Calculated properties

Calculations on NbSi2C3 (space group P3m1) ((11-20) plane strained biaxially by -3.6%) with PBE yield a DOS near EF (about ±0.4 eV) of 0.278 states/eV per atom, a strain energy Es of 42.74 meV atom⁻¹ and an average in-plane normal stress (+ tensile, − compressive) of -16.42 GPa.

With PBEsol, we obtain for RhCo3Pt (space group R3m) ((0001) plane strained biaxially by +1.6%) a unit cell dimension a of 2.654 Å, a unit cell dimension c of 30.83 Å, a crystallographic density Dx of 12.58 g/cm³, a ⟨dNN⟩ of 2.491 Å, a shortest bond length from Co to its first coordination sphere of 2.421 Å and a maximum distance from Co to its first-shell neighbors of 2.654 Å.

With SevenNet-l3i5 (machine-learned potential), we obtain for W2GeSi3 (space group Pm) (uniaxial strain ε = -1.5% along [001]) a strain energy Es of 2.958 meV atom⁻¹ and a uniaxial stress σ (positive in tension) of -4.564 GPa.

Calculations on TiTa2NbN4 (space group R3m) (at 6 gigapascals) with r²SCAN yield a unit cell dimension a of 3.057 Å, a unit cell dimension c of 30.26 Å, a crystallographic density Dx of 11.36 g/cm³, a ⟨dNN⟩ of 2.151 Å, a shortest bond length from Ta to its first coordination sphere of 2.157 Å and a maximum distance from Ta to its first-shell neighbors of 2.179 Å.

Calculations on Ge4Se3S (space group Pc) with rev-vdW-DF2 yield a directionally averaged hole effective mass (harmonic mean) of 0.448 m_0 and an E − E(Pm ordering) of -0.316 meV atom⁻¹.

With SevenNet-l3i5 (machine-learned potential), we obtain for La4N2S3 (space group Pnnm) a cell volume per atom of 24.1 Å3/atom.

Calculations on ScB7N8 (space group Imm2) with r²SCAN+D3(BJ) yield a cell volume per atom of 9.7 Å3/atom.

Calculations on Ag6InSi (space group P4/mmm) ((001) plane strained biaxially by +1.5%) with r²SCAN yield a unit cell dimension a of 4.191 Å, a unit cell dimension c of 8.042 Å, a crystallographic density Dx of 9.290 g/cm³, a ⟨dNN⟩ of 2.872 Å, a shortest bond length from In to its first coordination sphere of 2.963 Å and a maximum distance from In to its first-shell neighbors of 2.967 Å.